AM05 run on Ba3Sr5Mg in Imm2 finished: density of electronic states g(E) within roughly 0.4 eV on either side of the Fermi level = 1.081 states/eV per atom